formula, space group, system, theory, result, observed
orthorhombic silicon disulfide, -, -, r2SCAN+rVV10, density 2.10 g/cm³; energy above competing phases 7 meV/atom; cohesive energy 4.40 eV/atom, "density = 2.04 g/cm³ (orthorhombic), cohesive energy = 4.21 eV per atom (heats of formation)"
SrSO4, I41/a, -, DD-r2SCANH with spin-orbit coupling, calculated band gap 10.29 eV, -
Li2FeO3, "Cc, monoclinic", -, r2SCAN+U, energy of formation -1.82 eV/atom, -
CsBi2F7, "P-3m1, trigonal", -, G0W0 with spin-orbit coupling, calculated band gap 6.58 eV, -
magnesium polonide, "P42/mnm, tetragonal", -, HSEsol, net moment 0.00 μB/atom, -
Ba3ScSe4F, I4/mcm, -, r2SCAN, volume 30.0 Å³/atom, -
SrTa2O6, Cmcm, -, r2SCAN, energy of formation -3.21 eV/atom, -
copper iron sulfide, "P41212, tetragonal", -, r2SCAN, density 4.08 g/cm³; energy above competing phases 27 meV/atom; cohesive energy 4.13 eV/atom, CuFeS2 (I-42d): density = 4.2 g/cm³
PbPtBr6, "I-4, tetragonal", -, r2SCAN+rVV10, volume 29.9 Å³/atom, -
CsLiPtSe3, "P21/m, monoclinic", -, vdW-DF-cx, net moment 0.00 μB/atom, -
MnVO3, "P1, triclinic", -, HSE06, volume 10.3 Å³/atom, -
Ag2ReO4, "P3m1, trigonal", -, r2SCAN, calculated band gap 2.48 eV, -
Tl2Mn3Se6, "C2/m, monoclinic", -, r2SCAN, net moment 1.00 μB/atom, -
La2Pd2In, "P4/mbm, tetragonal", -, r2SCAN, energy of formation -0.90 eV/atom, -
TlHgO2Cl, "C2/m, monoclinic", -, HSE06, calculated least direct gap 1.45 eV; density 8.48 g/cm³; energy above competing phases 54 meV/atom, -
B2 TiCo, "Pm-3m, cubic", ISPIN = 1, r2SCAN, volume 12.8 Å³/atom, -
LuCuS2, "R-3m, rhombohedral", -, HSEsol, net moment 0.00 μB/atom, -
SrY2Se4, "P2/m, monoclinic", -, HSEsol, calculated least direct gap 1.93 eV; density 4.69 g/cm³; energy above competing phases 31 meV/atom, "SrY2Se4 (CaFe2O4 type, Pnma): density = 5 g/cm³ (X-ray density)"
low-temperature LaIr2Si2, -, -, r2SCAN, energy of formation -0.95 eV/atom, -
LiCaF3, "Pnma, orthorhombic", -, PBE, volume 11.4 Å³/atom, -
ZrBe, "Cmcm, orthorhombic", -, PBE, density 5.18 g/cm³; energy above competing phases 75 meV/atom; cohesive energy 5.03 eV/atom; states at Fermi level 1.46 per eV per atom, -
LiFeTiO4, "Imma, orthorhombic", -, r2SCAN, density 3.95 g/cm³; cohesive energy 5.68 eV/atom, -
NiGe(OH)6, R3, -, r2SCAN+U+rVV10, volume 7.2 Å³/atom, -
K2AgVS4, "Fddd, orthorhombic", -, r2SCAN+rVV10, density 2.99 g/cm³; energy above competing phases -12 meV/atom; cohesive energy 3.89 eV/atom, -